Simulation summary

bcc Mo(211) roughened by a compact island of about half a monolayer of its own atoms, slab cell with in-plane area A = 146 Å^2
functional: r2SCAN + Boltzmann transport
remark: this method missed its lab check
diffuse scattering fraction 1 - p (0 for specular scattering): 0.761
one surface's contribution to (ρ − ρ0)d in a thick film, averaged over all current directions: 8.73 μΩ cm nm
one surface's contribution to (ρ − ρ0)d in a thick film with current along [1-1-1]: 7.59 μΩ cm nm
one surface's contribution to (ρ − ρ0)d in a thick film with current along [01-1]: 9.87 μΩ cm nm

face-centred cubic iridium with a clean, flat (322) surface, minimal surface repeat unit
functional: LAK + Boltzmann transport
remark: the same calculation in r2SCAN missed its lab check
diffuse scattering fraction 1 - p (0 for specular scattering): 0.756
one surface's contribution to (ρ − ρ0)d in a thick film, averaged over all current directions: 4.81 μΩ cm nm
one surface's contribution to (ρ − ρ0)d in a thick film with current along [01-1]: 3.76 μΩ cm nm
one surface's contribution to (ρ − ρ0)d in a thick film with current along [4-3-3]: 5.85 μΩ cm nm
diffuse scattering fraction 1 - p before relaxation (0 for specular scattering): 0.736
surface-scattering contribution to the resistivity–thickness product per surface, thick-film limit, for fully diffuse scattering (p = 0): 6.36 μΩ cm nm

fcc Rh(111) with one adsorbed Rh atom per cell, slab cell with in-plane area A = 100 Å^2
functional: LAK + Boltzmann transport
remark: the same calculation in r2SCAN missed its lab check
diffuse scattering fraction 1 - p (0 for specular scattering): 0.834
excess resistivity × film thickness per surface, thick-film limit: 4.32 μΩ cm nm
σd (diffuse scattering, per defect): 18.0 Å²
Δ(ρt) relative to the clean surface, per defect per nm²: 0.93 μΩ cm nm

Si-terminated fluorite CoSi2(111) with 4.1 O atoms per nm², deposited at random and annealed, mean of 2 samples, cut with its top layer 0.77 Å above the next (Co) layer, 147 Å² surface cell
functional: LAK + Boltzmann transport
remark: the same calculation in r2SCAN missed its lab check on pure metals
diffuse scattering fraction 1 - p (0 for specular scattering): 0.780
excess resistivity × film thickness per surface, thick-film limit: 14.85 μΩ cm nm

silicon-terminated (110) surface of C49 TiSi2, flat and clean, terminated with the top layer 0.50 Å above the next ((Ti)) layer, (1×1) surface cell
functional: r2SCAN + Boltzmann transport
remark: this method missed its lab check on pure metals; a lower electronic state was found but not used
diffuse scattering fraction 1 - p (0 for specular scattering): 0.902
one surface's contribution to (ρ − ρ0)d in a thick film, averaged over all current directions: 51.07 μΩ cm nm
one surface's contribution to (ρ − ρ0)d in a thick film with current along [001]: 25.67 μΩ cm nm
one surface's contribution to (ρ − ρ0)d in a thick film with current along [1-10]: 76.39 μΩ cm nm
diffuse scattering fraction 1 - p before relaxation (0 for specular scattering): 0.899
surface-scattering contribution to the resistivity–thickness product per surface, thick-film limit, for fully diffuse scattering (p = 0): 56.64 μΩ cm nm

rough Cu(111) (fcc, 0.25 ML self-adatoms, random lattice sites), averaged over 2 independent structures, in-plane cell area 89 Å²
functional: PBEsol + Boltzmann transport
remark: the same calculation in r2SCAN missed its lab check
diffuse scattering fraction 1 - p (0 for specular scattering): 0.534
excess resistivity × film thickness per surface, thick-film limit: 6.17 μΩ cm nm

Al-terminated CsCl-type NiAl(100) with one adsorbed Ni atom per cell, 131 Å² surface cell
functional: PBEsol + Boltzmann transport
remark: the same calculation in r2SCAN missed its lab check on pure metals
diffuse scattering fraction 1 - p (0 for specular scattering): 0.229
excess resistivity × film thickness per surface, thick-film limit: 2.62 μΩ cm nm
σd (diffuse scattering, per defect): 27.0 Å²
Δ(ρt) relative to the clean surface, per defect per nm²: 3.10 μΩ cm nm

hcp Ru(11-22) with a flat, clean surface, minimal surface repeat unit
functional: r2SCAN + Boltzmann transport
remark: this method missed its lab check
diffuse scattering fraction 1 - p (0 for specular scattering): 0.765
one surface's contribution to (ρ − ρ0)d in a thick film, averaged over all current directions: 7.48 μΩ cm nm
one surface's contribution to (ρ − ρ0)d in a thick film with current along [1-100]: 8.10 μΩ cm nm
one surface's contribution to (ρ − ρ0)d in a thick film with current along [11-2-3]: 6.87 μΩ cm nm
diffuse scattering fraction 1 - p before relaxation (0 for specular scattering): 0.753
surface-scattering contribution to the resistivity–thickness product per surface, thick-film limit, for fully diffuse scattering (p = 0): 9.78 μΩ cm nm

C54 TiSi2(001) under a thin melt-quenched Ru layer, layer of 30 atoms per nm², mean of 2 samples, 157 Å² surface cell, with a the shortest axis and c the longest
functional: LAK + Boltzmann transport
remark: the same calculation in r2SCAN missed its lab check on pure metals; a learned potential made the layer; the bare face reconstructs in this cell; so thin a layer can crystallize, which makes the result depend on the cell
diffuse scattering fraction 1 - p (0 for specular scattering): 0.620
one surface's contribution to (ρ − ρ0)d in a thick film, averaged over all current directions: 10.15 μΩ cm nm
one surface's contribution to (ρ − ρ0)d in a thick film with current along [100]: 10.85 μΩ cm nm
one surface's contribution to (ρ − ρ0)d in a thick film with current along [010]: 9.45 μΩ cm nm

bcc W(100) roughened by 0.5 monolayer of its own atoms on random lattice sites, mean of 2 samples, 161 Å² surface cell
functional: PBEsol + Boltzmann transport
remark: the same calculation in r2SCAN missed its lab check; the bare face reconstructs in this cell
diffuse scattering fraction 1 - p (0 for specular scattering): 0.815
excess resistivity × film thickness per surface, thick-film limit: 14.11 μΩ cm nm

Al termination of CsCl-type RuAl(100) with atomic H adsorbed at a coverage of one atom per cell, slab cell with in-plane area A = 142 Å^2
functional: r2SCAN + Boltzmann transport
remark: this method missed its lab check on pure metals; a wider cell would probably scatter more
diffuse scattering fraction 1 - p (0 for specular scattering): 0.033
excess resistivity × film thickness per surface, thick-film limit: 0.27 μΩ cm nm
σd (diffuse scattering, per defect): 2.7 Å²
Δ(ρt) relative to the clean surface, per defect per nm²: 0.23 μΩ cm nm

clean, flat (101) facet of MnP-structured NiSi with Si termination, cut with its top layer 0.63 Å above the next (Si) layer, termination variant 1, primitive surface cell
functional: PBEsol + Boltzmann transport
remark: the same calculation in r2SCAN missed its lab check on pure metals
diffuse scattering fraction 1 - p (0 for specular scattering): 0.436
one surface's contribution to (ρ − ρ0)d in a thick film, averaged over all current directions: 11.62 μΩ cm nm
one surface's contribution to (ρ − ρ0)d in a thick film with current along [010]: 9.25 μΩ cm nm
one surface's contribution to (ρ − ρ0)d in a thick film with current along [10-1]: 14.00 μΩ cm nm
diffuse scattering fraction 1 - p before relaxation (0 for specular scattering): 0.430
surface-scattering contribution to the resistivity–thickness product per surface, thick-film limit, for fully diffuse scattering (p = 0): 26.63 μΩ cm nm